1. Cl24Ni3Ti5 in C2/m, element: Ti: r2SCAN+U+V (U and V by linear response) r2SCAN+U+V band gap 2.77 eV